1. Ba2 Ca3 Pt4 (space group P2_1/c): DFT (r2SCAN) E_form -0.9 eV atom⁻¹
2. As3 Cs2 Mo3 (space group P-6m2): r²SCAN+rVV10 E_form -0.4 eV atom⁻¹
3. Co2 Cu1 Y2 (space group C2/c): DFT (r2SCAN) E_form -0.1 eV atom⁻¹
4. As4 O9 Sm2 (space group P-1): DFT (r2SCAN) E_form -2.2 eV atom⁻¹
5. Bi1 Ga4 In1 (space group P6/mmm): DFT (r2SCAN) E_form 0.1 eV atom⁻¹
6. Hf6 N1 Ru1 (space group P-1): DFT (r2SCAN) E_form -0.7 eV atom⁻¹
7. CdPa2O6 (space group Immm): DFT (r2SCAN) E_form -3.3 eV atom⁻¹
8. Au4 Ge2 Sn1 (space group C2/m): DFT (r2SCAN) E_form 0.1 eV atom⁻¹
9. Cl6 Ge2 K1 Tl1 (space group C2/c): r²SCAN+rVV10 E_form -1.3 eV atom⁻¹
10. B2 Co1 Fe1 (space group P2_1/m): DFT (r2SCAN) E_form -0.2 eV atom⁻¹
11. Cd1 In6 K1 (space group P4/mmm): DFT (r2SCAN) E_form -0.2 eV atom⁻¹
12. Al1 Ca2 Ni2 (space group Immm): DFT (r2SCAN) E_form -0.3 eV atom⁻¹